{"formula": "SiMe2Cl2 adsorbed on amorphous SiO2 with 4.1 OH per nm²", "case": "adsorbed without dissociation, 0.69/nm²", "xc": "r²SCAN+rVV10", "remark": "one small patch, and a learned potential made the glass; the surface is metastable, as it has a lower form", "min. d(H···Cl), H-bond with surface O-H as the donor [Å]": 2.38, "largest change in Si-Cl bond length on adsorption [Å]": 0.030}